DFT results

Compound; Space group; System; Theory; Remark; Result
cubic Na3PSe4; I-43m; -; DD-r2SCANH with spin-orbit coupling; -; lowest direct band-to-band transition energy minus band gap in DD-r2SCANH 0.00 eV
Al8Ge; I4/mmm; (100) surface, slab: large; r²SCAN; -; ΔE_F* (r2SCAN) -1.763 eV
Zn2SiO4; Pbca; -; G0W0 from r2SCAN, before the exciton; -; computed fundamental gap from G0W0 without electron–hole interaction 5.65 eV
V2Fe7; P-3m1, no. 164; -; r²SCAN; -; average energy of a set of vacancies 2.28 eV
BaPd2S4; P21/m, no. 11; -; r²SCAN; -; formation energy from the elements -0.82 eV per atom
RbSbS2; P-1, no. 2; point defect V_Sb^×; r2SCAN+rVV10; -; total magnetic moment change ΔM upon vacancy formation 1 μB
YAgTe2; P-421m, no. 113; -; HSE; -; computed bandgap 1.44 eV
Zr3Mo8SiO32; C2; -; r2SCANh; -; "computed Eg^SOC 3.80 eV; D_calc 4.69 g cm⁻³; energy above the lowest-energy combination of other phases 84 meV atom⁻¹"
cadmium orthovanadate; Cmce, no. 64; -; r²SCAN; -; "D_calc 5.43 g cm⁻³; energy above the lowest-energy combination of other phases 1 meV atom⁻¹; cohesive energy 4.75 eV per atom"
Mg31VO32; Pm-3m; -; r2SCAN0; the magnetic order is undecided; net spin moment 0.05 Bohr magnetons per atom
Zr4FeN2; Cmcm, no. 63; -; r²SCAN; -; cell volume per atom 15.1 Å³ per atom
AgZn2InPo4; I-42m, no. 121; -; r2SCAN+rVV10; -; cell volume per atom 33.8 Å³ per atom
Hf2V2C3; C2/m, no. 12; -; r²SCAN; -; electrical resistivity of a square nanowire 8 nm wide at room temperature (r2SCAN) 40.4 uOhm cm
BaCaGa4O8; Imm2, no. 44; -; a fit to the RPA's screening (on r2SCAN's bands); -; inverse screening length 1.38 Å⁻¹
Sc4CoNi2; I4/mmm, no. 139; -; r²SCAN; -; bulk elastic modulus 85 GPa
GdCo3B2; P6/mmm, no. 191; (0001) slab; r²SCAN; -; surface energy γ 2.29 J/m2
La4BiTe3; I4/mmm; -; r2SCAN+rVV10; -; bulk elastic modulus 59 GPa
HfIrCu; Cmcm, no. 63; -; r²SCAN; -; "shear modulus μ 68 GPa; elastic modulus (E) 183 GPa"
Cs4LaSc3P8S28; C2, no. 5; -; HSEsol; -; net spin moment 0.00 Bohr magnetons per atom
Ag2BiGa2Al7S16; C2, no. 5; -; DD-r2SCANH with spin-orbit coupling; -; computed bandgap 1.94 eV
Bi4Mg8ZnO18; P3, no. 143; without spin polarization; r²SCAN; -; cell volume per atom 11.5 Å³ per atom
Na3MoO4; Pmn21, no. 31; -; r2SCAN+U; the magnetic order is undecided; net spin moment 0.12 Bohr magnetons per atom
C14 YOs2; P63/mmc; (10-13) surface; r2SCAN+rVV10; -; surface energy γ 2.57 J/m2
Ti4ON3; Pm-3m, no. 221; point defect V_N^×, N-rich growth conditions; r²SCAN; -; E_f 2.98 eV